copper(II) aluminate spinel, neutral copper on the aluminum site (Cu_{Al}), relative to the pure elements, supercell of 28 atoms by MACE-MPA-0 (machine-learned potential) → E_form 6.37 eV
La3AuZn2, (110) film, about 8 Å thick, with Cu for the outermost Au by HSE12s+SOC → DOS within ~0.2 eV of E_F 0.903 states/eV per atom
Sc6Zn2Cd3Si (space group No. 38) by HISS → calculated band gap 0.00 eV
LaIrAl3, (100) slab, ~9 Å thick, outermost Al replaced by Ge by rMS-RPBEl → work function φ 3.85 eV
FeCo4Ni8 (space group No. 12) by HISS → calculated band gap 0.00 eV
RhPt5 (space group Cmmm), (100) surface, 5.8 Å film by HSE06 → calculated band gap 0.00 eV
KAuC2 (space group No. 123) by rVV10 → calculated band gap 1.76 eV
AgCoF4 (space group Cmmm), Sn substituting for Co, 1 in 4 by r²SCANh (remark: not the ground state) → calculated ε(lowest unoccupied) − ε(highest occupied) 0.000 eV, net spin magnetic moment per cell 11 μB, largest local spin magnetic moment μ_spin 3.193 μB
Y3Rh2AuIn3 (space group P-62m), Cd substituting for In, 11.1% Cd by r2SCAN (remark: doubtful: differences from other cells or methods may come from unequal k-meshes, smearings or other settings) → average nearest-neighbor distance at the 4-coordinate dopant site 2.843 angstrom
molybdenum(IV) oxide (space group No. 225) by PBEsol → largest local spin magnetic moment μ_spin 1.401 μB
CsO3Br (space group R3m), (11-20) surface, 16.1 Å film by LDA → ionization potential 6.75 eV
HMnNiO3 (space group No. 36), neutral manganese-site vacancy (V_{Mn}), relative to the pure elements, supercell of 24 atoms by HSE06 (remark: doubtful: it includes the strain energy of another functional's geometry) → E_form 8.04 eV